First-principles data

Crystal & Symmetry & Functional & Remark & Top optical phonon [cm⁻¹] \\
\hline
InAlPSb & P3m1 & PBEsol & without LO-TO splitting & 404 \\